First-principles data

crystal & symmetry & system & functional & remark & result \\
\hline
ordered Ga0.2Al0.8N & I4/m & - & DFT-r2SCAN & doubtful & directional harmonic mean hole mass ⟨1/m_h*⟩⁻¹ 0.585 m₀ \\
Ga5AlP4As2(010) slab & Cm & slab thickness = 17.5 Å & DFT-r2SCAN & - & ionization potential (IP) 5.48 eV \\
FeZnSn2O6 & R3 & Co substituting for Fe, 1 in 4 & DFT-HSE06 & - & electronic DOS in a window of about ±0.4 eV centered on the Fermi energy 0.021 states/eV per atom; spin polarisation near the Fermi level -97.72 %; total spin moment per cell 15 μB; maximum local spin moment 3.551 μB \\
HfZrWIr & F-43m & - & r²SCAN+SOC & - & electronic DOS in a window of about ±0.4 eV centered on the Fermi energy 0.758 states/eV per atom \\
SrMgSn(100) slab & Pnma & slab thickness = 12.1 Å & DFT (LDA) & - & theoretical band gap E_g 0.00 eV \\
MnCu2Ga & Fm-3m & - & SevenNet-l3i5 (machine-learned potential) & without LO-TO splitting & highest phonon wavenumber at q = 0 (without LO–TO splitting) 174 cm-1 \\
Ca2Zn3Ga4Si & C222 & - & DFT-HSE06 & - & electronic DOS in a window of about ±0.4 eV centered on the Fermi energy 0.205 states/eV per atom \\
LaCo2 & P6/mmm & - & optPBE-vdW & - & electronic DOS in a window of about ±0.4 eV centered on the Fermi energy 1.090 states/eV per atom; spin polarisation near the Fermi level -47.96 %; maximum local spin moment 0.739 μB \\
ZrCoSi & P4/nmm & (100) surface, 9.3 Å film & DFT-HSE06 & - & electronic DOS in a window of about ±0.2 eV centered on the Fermi energy 0.394 states/eV per atom \\
ZnVO3(001) slab & P-1 & slab thickness = 15.0 Å & vdW-DF-C09 & - & electron affinity (EA) 4.18 eV \\
SrZnO2 & Pna2_1 & - & DFT-PBEsol & - & compression modulus 89 GPa \\
Nb2W3Mo4(11-20) slab & P-3m1 & slab thickness = 4.5 Å & DFT-r2SCAN & - & work function φ 4.39 eV \\
CaY3Bi4 & P2/c & - & DFT-r2SCAN & - & formation energy per atom -1.06 eV per atom \\
Ag2Al(100) slab & P4/nmm & slab thickness = 8.6 Å & MS-PBEl & doubtful: it includes the strain energy of another functional's geometry & surface formation energy 0.98 J m⁻² \\
Pt3Au & P4/mmm & - & DFT-HSE06 & - & theoretical band gap E_g 0.00 eV \\
Rb2PdH4(100) slab & I4/mmm & slab thickness = 9.0 Å & DFT-r2SCAN & - & ionization potential (IP) 4.73 eV \\
ordered Sn0.4Ge0.6Te(010) slab & Cm & slab thickness = 6.4 Å & HISS & - & theoretical band gap E_g 0.62 eV \\
ZrNi2Si2 & I4/mmm & lithium dopant on a nickel site, site fraction 1/10 & DFT-r2SCAN & - & ΔE_sub 0.90 eV \\
half-Heusler TiNiGe(110) slab & - & slab thickness = 9.9 Å & DFT-PBEsol & - & theoretical band gap E_g 0.00 eV \\
Mn2AlSi & P4/mmm & - & PBEsol+DMFT & - & maximum long-time d-shell magnetic moment in the paramagnetic phase 0.971 μB; maximum equal-time d-shell moment 2.089 μB \\
Ta2Nb9(001) slab & C2/m & slab thickness = 6.2 Å & DFT-HSE06 & - & electronic DOS in a window of about ±0.2 eV centered on the Fermi energy 0.725 states/eV per atom \\
ZnO & R3m & neutral zinc vacancy (site 1 of 4), supercell size: 32 atoms & r²SCAN+D3(BJ)-ATM & doubtful: the moment doesn't fit the electron count, so bands are partly filled on this k-mesh & total spin moment per cell 1.756 μB; maximum local spin moment 0.403 μB \\
InGa3P2As2 & Cm & - & HSE06@PBE & - & theoretical band gap E_g 1.46 eV \\
Ta2RuCoSi2(11-20) slab & R-3m & slab thickness = 7.8 Å & DFT (LDA) & - & electronic DOS in a window of about ±0.2 eV centered on the Fermi energy 0.783 states/eV per atom \\